{"compound": "gaseous In(OiPr)2", "system": "name: diisopropoxoindium", "method": "ωB97M-V//ωB97X-D3(BJ)", "In 5s share of the orbital emptied by vertical ionization [%]": 38, "O 2p share of the orbital emptied by vertical ionization [%]": 32, "In 5p share of the orbital emptied by vertical ionization [%]": 14, "C 2p share of the orbital emptied by vertical ionization [%]": 6, "H 1s share of the orbital emptied by vertical ionization [%]": 4, "share of the orbital emptied by vertical ionization that lies outside the free atoms' occupied shells [%]": 5}
{"compound": "free F⁰ atom", "system": "lowest-energy spin-unrestricted solution found", "method": "scalar-relativistic r²SCAN", "net number of unpaired spins": 1, "highest occupied orbital energy [eV]": -10.77}
{"compound": "one Co atom on free-standing pristine monolayer 1H-WSe2", "method": "r²SCAN+rVV10", "remark": "not checked against measurements", "barrier to pass through the sheet from where it lands [eV]": 0.96}
{"compound": "gaseous GaClBr", "system": "name: bromochlorogallium", "method": "ωB97X-D3(BJ)", "zero-point energy [eV]": 0.050}
{"compound": "CO2* → CO* + O* on Rh(111) with 6.0 × 10¹⁴ O atoms/cm² present beforehand", "system": "supercell area of 1.01 nm²", "method": "harmonic transition-state theory on RPBE//rev-vdW-DF2", "remark": "the barrier may be too high, as the path starts above the reactants' lowest state; the reactant is unbound in this method, so this means little", "log10 of the forward rate constant in s⁻¹ (200 °C)": -7.1, "log10 of the forward rate constant in s⁻¹ (300 °C)": -3.9, "log10 of the forward rate constant in s⁻¹ (400 °C)": -1.7}
{"compound": "Hf in place of Zr at the 180° domain wall on (010) in polar orthorhombic (Pca21) Hf0.5Zr0.5O2", "system": "with the tetragonal pattern reversed and the polar layers in register, which is locally Pbca, cations ordered in planes that alternate along c, charge 0, defect at (0.5, 0, 0.5) of the non-polar parent's cell, one defect per 53 Å² of wall", "method": "r²SCAN+rVV10", "shortest bond of Hf (at its best place at the wall) [Å]": 2.03, "Bader charge of Hf (at its best place at the wall) [e]": 2.73, "shortest bond of Hf (in its preferred domain) [Å]": 2.03, "Bader charge of Hf (in its preferred domain) [e]": 2.73}
{"compound": "wet chemical oxidation of the Si-Sn bond in SiGeSn (cluster model SiH3-SnH3) by HO2⁻ in water", "system": "3 extra explicit H2O, [etchant] = 1 M, multistep oxidation pathway", "method": "r²SCAN-D4/SMD//B3LYP-D4", "remark": "this method missed its lab check; the change with temperature is unreliable", "log10 of the Eyring rate per bond in s⁻¹ (80 °C, 1 mol/L of etchant)": 7.0}
{"compound": "gaseous BF2I", "system": "name: difluoroiodoborane", "method": "binary-encounter-Bethe (BEB) theory on Hartree-Fock orbitals with an ωB97M-V threshold", "remark": "not checked against measurements", "peak total electron-impact ionization cross section [Å²]": 7.77, "electron energy at the peak of the ionization cross section [eV]": 76}
{"compound": "MoCl3* on Mo(110)", "method": "r²SCAN+rVV10//rev-vdW-DF2", "remark": "the same calculation in rev-vdW-DF2 missed its lab check; some starts fell apart, so it may be short-lived", "adsorption energy (negative if bound) [eV]": -4.88, "formation energy (against Mo(s), HCl(g) and H2(g)) [eV]": -4.19}
{"compound": "bare rutile TiO2(110)", "system": "ordered monolayer of the thiol C4H10S (R-SH → RS* + H*, R = butyl, H* on a surface anion), 5.23 molecules per nm², 2 per cell", "method": "BEEF-vdW on rev-vdW-DF2 geometries", "remark": "not checked against measurements; sensitive to the slab's thickness; not every molecule is bonded to the surface; protons moved, so the layer isn't quite the equation's product", "reaction energy per molecule (from the uncoated surface and the gas, negative if favourable) [eV]": -0.55}
{"compound": "alpha-aluminum oxide", "space_group": "R-3c, no. 167", "system": "phosphorus-on-aluminum substitution (P_Al), defect charge -3, electron spin 1/2, point symmetry ~C1", "method": "PBEsol on HSE06 geometries", "remark": "this charge is never the stable one", "net spin on all the Al atoms [electrons]": 0.08, "net spin on all the O atoms [electrons]": 0.38, "net spin on all the P atoms [electrons]": 0.54}
{"compound": "gas-phase DEA reaction SnH(CF3) + e⁻ → Sn(CF3) + H⁻", "method": "ωB97M-V//ωB97X-D3(BJ)", "remark": "not checked against measurements", "thermochemical threshold energy at 0 K [eV]": 1.83}
{"compound": "the gas-phase reaction RhCl(CO)2 → Rh(CO)2 + Cl", "method": "a collision-limit estimate on PBE0-D3(BJ)", "remark": "not checked against measurements", "log10 of an upper bound on the high-pressure rate constant in s⁻¹ (200 °C)": -22.7, "log10 of an upper bound on the high-pressure rate constant in s⁻¹ (300 °C)": -15.8, "log10 of an upper bound on the high-pressure rate constant in s⁻¹ (400 °C)": -10.9}
{"compound": "self-trapped holes (a peroxide at charge +2) in amorphous In-Ga-Zn oxide (In:Ga:Zn = 3:1:2)", "system": "on atoms within a few Å of an O site at the top of the valence band, originally bonded to Zn at 1.86 Å, Zn at 1.92 Å, Zn at 1.96 Å", "method": "HSE", "remark": "a learned potential made the glass; not checked against measurements, and a related check on crystals missed; a single hole may be bound too weakly; one site in one model", "effective correlation energy U [eV]": -0.37}
{"compound": "isolated He⁰–Re⁰ atom pair", "system": "lowest-energy state found, separate α and β spatial orbitals", "method": "scalar-relativistic r²SCAN", "expectation value of S² (2.4 Å apart)": 8.79, "expectation value of S² (2.6 Å apart)": 8.79, "expectation value of S² (2.8 Å apart)": 8.79, "expectation value of S² (3 Å apart)": 8.79, "expectation value of S² (3.25 Å apart)": 8.79}
{"compound": "amorphous InGaZnO4", "system": "Ga atom (bonded to 4 O; 3.07 Å from the defect) at an O vacancy holding one H (charge +1; as H on metal; the missing O was bonded to 1 In, 1 Ga and 2 Zn; nearest metals Ga at 2.0 Å, Zn at 2.2 Å, Zn at 2.4 Å, In at 3.0 Å and Ga at 3.1 Å)", "method": "r²SCAN", "remark": "such values missed their lab check; a learned potential made the glass", "quadrupole coupling C_Q of ⁷¹Ga [MHz]": -14.5, "field-gradient asymmetry η": 0.38}
{"compound": "tetragonal Re2Al", "space_group": "I4/mmm, no. 139", "system": "Al–vacancy pair on the Re sublattice", "method": "GGA-PBEsol", "remark": "the same calculation in r2SCAN missed its lab check on diffusion in compounds; a lower path may exist", "migration barrier (along c) [eV]": 4.33, "activation energy of diffusion, formation plus migration (along c, stoichiometric crystal at 300 °C) [eV]": 7.47}
{"compound": "clean W(110)", "system": "reaction W(CO)6 → W(CO)5* + CO*, 1.13 nm² slab cell, gas phase at 10 Pa", "method": "transition-state theory on optB88-vdW//r²SCAN+rVV10", "remark": "r2SCAN+rVV10 missed its lab check on sticking probabilities; a lower path may exist; other bonds change too; the adsorbed molecule has a nearly broken bond", "Arrhenius activation energy of the reaction from the adsorbed state (250 °C) [eV]": 0.18, "log10 of the rate constant of the reaction from the adsorbed state in s⁻¹ (250 °C)": 10.4}
{"compound": "the gas-phase dissociation OsBr3 → OsBr2 + Br", "method": "CCSD(T)//ωB97X-D3(BJ)", "remark": "not checked against measurements", "bond dissociation energy at 0 K [eV]": 2.49}
{"compound": "electron ionization of gaseous Co(SiCl3)(CO)2 with neutral loss of Co(SiCl3)(CO) to leave CO⁺ and 2 free electrons", "method": "r²SCAN-D4//ωB97X-D3(BJ)", "remark": "not checked against measurements; a ground state's spin is unsure", "thermochemical threshold energy at 0 K [eV]": 15.20}
{"compound": "Cu2O(100) with a bridging OH density of 5.6 nm⁻², as a model of the native oxide on Cu", "system": "MoCl5 adsorbed on a full inhibitor layer of butanethiol (bound by BuSH + OH* → C4H9S* + H2O; 5.6 per nm²), less one molecule per cell,, 1.43 nm² slab cell, gas phase at 10 Pa", "method": "transition-state theory on optB88-vdW//r²SCAN+rVV10", "remark": "not checked against measurements; with estimated vibrations", "log10 of the equilibrium fractional coverage by the intact molecule, ignoring reactions (400 °C)": -5.4}
{"compound": "hydroxylated wurtzite ZnO(10-10), with 3.0 terminal OH, 3.0 bridging OH and 3.0 H2O per nm²", "system": "band of the O-H stretch of hydrogen-bonded OH bonded to three Zn (4 modes per cell), 1.3 nm² cell", "method": "r²SCAN+rVV10", "remark": "such values missed their lab check in r2SCAN+rVV10", "harmonic wavenumber (intensity-weighted mean) [cm-1]": 3162, "harmonic wavenumber with D in place of H [cm-1]": 2307}
{"compound": "HCHO adsorbed on Si-terminated C54-TiSi2(111)", "method": "RPBE//rev-vdW-DF2", "remark": "the same calculation in rev-vdW-DF2 missed its lab check on binding energies", "harmonic free energy of adsorption at 10 Pa (200 °C) [eV]": 0.52, "harmonic free energy of adsorption at 10 Pa (300 °C) [eV]": 0.78, "harmonic free energy of adsorption at 10 Pa (400 °C) [eV]": 1.04}
{"compound": "OH-terminated a-SiO2 with 1.4 HF/nm² adsorbed (rearranged structure)", "system": "reaction HF(g) → HF(surface, split or whole), 1.45 nm² supercell", "method": "RPBE//r²SCAN+rVV10", "remark": "not checked against measurements; a rebuilt layer, which a real surface needn't reach; one patch of a glass that a learned potential made", "mean reaction energy (from zero up to this coverage) [eV]": -0.70, "mean reaction energy (from 0.7 per nm² up to this coverage) [eV]": -0.52}
{"compound": "aqueous cleavage of the Si-O bond of Si(CH3)3-OSi(OH)3 (a cluster model of a silylated oxide or low-k film) by HF with acetic acid", "system": "associative mechanism, 3 additional explicit waters, preformed etchant complex at 1 mol/L", "method": "LC-ωPBE-D3(BJ)/SMD//B3LYP-D4", "remark": "this method missed its lab check", "Gibbs energy of the reactant complex relative to the separated reactants (25 °C) [kJ/mol]": 11.5, "Gibbs energy of the first transition state relative to the separated reactants (Si-F forms and 2 H transfers, 25 °C) [kJ/mol]": 90.7, "Gibbs energy of the intermediate relative to the separated reactants (adduct, 25 °C) [kJ/mol]": 91.4, "Gibbs energy of the second transition state relative to the separated reactants (Si-O breaks and 3 H transfers, 25 °C) [kJ/mol]": 94.2, "Gibbs energy of the product complex relative to the separated reactants (25 °C) [kJ/mol]": 14.5}
{"compound": "otherwise hydrogen-covered silicon (110) face", "system": "band of the scissor of SiH2 bonded to Cl and Si (one mode per cell) at the reacting site after the step SiH2Cl2(g) → SiH2Cl* + Cl* (at two bonded surface atoms (bare Si and bare Si)), 1.3 nm² surface cell", "method": "GGA-PBEsol", "remark": "not checked against measurements; the product may have lower forms; rough, from few k-points", "infrared intensity (per cell, summed over both in-plane directions) [km/mol]": 230}
{"compound": "NH2N* on Ru(10-11)", "method": "rev-vdW-DF2", "remark": "this method missed its lab check", "formation energy (against NH3(g) and H2(g)) [eV]": 0.43}
{"compound": "a free-standing (011) film of 8 cation layers cut from monoclinic (P21/c) HfO2", "system": "with 1 HF taken up on each face per 37 Å² cell", "method": "r²SCAN+rVV10", "remark": "not checked against measurements", "mean cation Bader charge in cation layer 1 (counted from the surface, mean of both faces) [e]": 2.65, "mean cation Bader charge in cation layer 2 (counted from the surface, mean of both faces) [e]": 2.65, "mean cation Bader charge in cation layer 3 (counted from the surface, mean of both faces) [e]": 2.65, "mean cation Bader charge in cation layer 4 (counted from the surface, mean of both faces) [e]": 2.65}
{"compound": "the reaction Ta(NH3)F2* → Ta(NH3)F* + F* on N-terminated ε-TaN(10-11)", "method": "rev-vdW-DF2", "remark": "this method missed its lab check", "activation barrier from the adsorbed reactant [eV]": 0.92}
{"compound": "otherwise H-covered Si0.5Ge0.5(001)-2×1, strained to the lattice of Si (−2.0%)", "system": "reaction SiHCl3(g) → SiHCl2* + Cl* (dissociative adsorption; SiHCl2 goes to the Ge atom and Cl to the Si atom) at the two atoms of one dimer (bare Si and bare Ge), 2.36 nm² cell", "method": "HSE06-D3(BJ)//r²SCAN+rVV10 with a ωB97M-V cluster correction", "remark": "r2SCAN+rVV10 missed its lab check on barriers; a barrierless path may exist; one random arrangement of the alloy", "activation barrier (from the adsorbed state) [eV]": 0.40, "transition-state energy (relative to the separated reactants) [eV]": -0.20, "reverse barrier [eV]": 2.09, "overall barrier (largest rise from any state to a later one) [eV]": 0.40}
{"compound": "Ta(CH3)2Cl adspecies on the Al termination of Al3Ta(110)", "method": "rev-vdW-DF2", "shortest bond from adsorbate Ta to surface Ta [Å]": 2.60, "shortest bond from adsorbate Ta to surface Al [Å]": 2.71, "shortest bond from adsorbate C to surface Al [Å]": 2.18, "shortest bond from adsorbate Cl to surface Al [Å]": 2.43, "longest Ta-C bond length within the adsorbate [Å]": 2.36, "Ta-Cl bond length within the adsorbate [Å]": 2.55}
{"compound": "cubic rocksalt (B1) GaN with 4.17% erbium substitution on the cation sublattice", "system": "fully relaxed Ga46Er2N48 supercell, one special quasi-random structure", "method": "GGA-PBEsol", "remark": "not checked against measurements", "lattice constant a [Å]": 4.253}